DFT results

Ti3VO8 (C222), -2.25% biaxial strain in the (100) plane, other dimensions held; DFT-r2SCAN; mean in-plane stress, positive in tension: -10.12 GPa
Cu3 Ni4 Zn1 (I4/mmm), (100) in-plane biaxial strain of -2.4%, no out-of-plane cell relaxation; DFT-r2SCAN; mean in-plane stress, positive in tension: -12.47 GPa
HfNi2Al5 (I4/mmm), -4.5% biaxial strain in the (001) plane; AM05 (remark: doubtful); mean in-plane stress, positive in tension: -13.63 GPa
BaRh3Sn2 (P6/mmm), -2% biaxial strain in the (11-20) plane; DFT-HSE06; mean in-plane stress, positive in tension: -5.377 GPa
Cs2PdS2 (Cmc21), -3.6% biaxial strain in the (100) plane; DFT-r2SCAN; mean in-plane stress, positive in tension: -2.852 GPa
Al1 In4 Mg2 Sn4 Zn1 (I222), (010) in-plane biaxial strain of -1.5%, no out-of-plane cell relaxation; DFT-r2SCAN; mean in-plane stress, positive in tension: -1.818 GPa
Ba3 Nb1 O9 Sr1 Ta1 (P3m1), +3% isotropic strain within the (0001) plane; DFT-r2SCAN; mean in-plane stress, positive in tension: 5.469 GPa
ordered InAs0.875Sb0.125 (P-4m2), +3.6% isotropic strain within the (001) plane; DFT-PBEsol; mean in-plane stress, positive in tension: 2.207 GPa
Br1 In1 (Cmcm), (010) in-plane biaxial strain of -4.5%, no out-of-plane cell relaxation; DFT-PBEsol; mean in-plane stress, positive in tension: -3.330 GPa
Y3ZrRh4 (P4/mmm), -2% biaxial strain in the (001) plane; DFT-r2SCAN; mean in-plane stress, positive in tension: -4.073 GPa
Cu1 Ga1 S1 Te1 (Cc), (001) in-plane biaxial strain of +2%, no out-of-plane cell relaxation; DFT-r2SCAN; mean in-plane stress, positive in tension: 2.706 GPa
β-TeO2 (Pbca), -4.5% biaxial strain in the (001) plane; rev-vdW-DF2; mean in-plane stress, positive in tension: -4.010 GPa
Sb4 Sc2 Zn1 (P-4m2), -0.8% isotropic strain within the (001) plane; vdW-DF2; mean in-plane stress, positive in tension: -0.730 GPa
S (P2_1/c), (100) in-plane biaxial strain of -3.6%, no out-of-plane cell relaxation; r2SCAN+D3(BJ); mean in-plane stress, positive in tension: -1.344 GPa
Ba3 Ir1 O6 (C2/m), -2.4% isotropic strain within the (010) plane; DFT-r2SCAN; mean in-plane stress, positive in tension: -4.206 GPa
SrCuO6I (P-31c), -3% biaxial strain in the (0001) plane; DFT-r2SCAN; mean in-plane stress, positive in tension: -7.527 GPa
In5Ga3Te8 (Pm), +1.5% biaxial strain in the (001) plane; DFT-PBEsol; mean in-plane stress, positive in tension: 1.314 GPa
Br2 Hf1 S2 (C2/m), (001) in-plane biaxial strain of +4.5%, no out-of-plane cell relaxation; r2SCAN+D3(BJ); mean in-plane stress, positive in tension: 3.797 GPa
MnPt2Al (Cmmm), +2% biaxial strain in the (010) plane; rVV10 (remark: not the ground state); mean in-plane stress, positive in tension: 2.825 GPa
In3 Pd2 Y3 (P-62m), -2.4% isotropic strain within the (0001) plane; DFT-r2SCAN; mean in-plane stress, positive in tension: -2.363 GPa
Cu4 Ti3 (I4/mmm), +2.4% isotropic strain within the (001) plane; DFT-PBEsol (remark: doubtful); mean in-plane stress, positive in tension: 5.410 GPa
SmIr3B (Pm-3m), -1.5% biaxial strain in the (001) plane; DFT-r2SCAN; mean in-plane stress, positive in tension: -7.840 GPa
ordered W0.25Mo0.75Se0.75Te1.25 (P3m1), +3% isotropic strain within the (0001) plane; rev-vdW-DF2; mean in-plane stress, positive in tension: 4.530 GPa
PtCo3 (Pm-3m), -2.4% biaxial strain in the (110) plane; DFT-PBEsol; mean in-plane stress, positive in tension: -12.33 GPa
Ca1 F1 O1 (C2/m), +3.6% isotropic strain within the (001) plane; DFT-PBEsol; mean in-plane stress, positive in tension: 4.596 GPa
L10 CoPt (P4/mmm), -1.5% biaxial strain in the (001) plane; HSE03; mean in-plane stress, positive in tension: -2.295 GPa
Pt2 Sm1 Zn2 (P4/mmm), (110) in-plane biaxial strain of +1.6%, no out-of-plane cell relaxation; SevenNet-0 (machine-learned potential) (remark: doubtful: it relaxed to a cell whose proportions differ from the given one's by over 8%); mean in-plane stress, positive in tension: 4.315 GPa
Al1 Co3 Ti2 (P4/mmm), -1.5% isotropic strain within the (001) plane; DFT-PBEsol; mean in-plane stress, positive in tension: -3.281 GPa
D019 Fe3Ge (P6_3/mmc), -2.4% isotropic strain within the (0001) plane; DFT-PBEsol; mean in-plane stress, positive in tension: -11.11 GPa
As2 Ba3 Be3 H3 P1 (R3), +2.4% isotropic strain within the (10-10) plane; DFT-PBEsol; mean in-plane stress, positive in tension: 2.866 GPa
Sb2InSn (P4/mmm), -1% biaxial strain in the (001) plane; DFT-PBEsol; mean in-plane stress, positive in tension: -1.721 GPa
Sn6TeSe (Pmm2), -0.8% biaxial strain in the (010) plane; DFT-PBEsol; mean in-plane stress, positive in tension: -1.117 GPa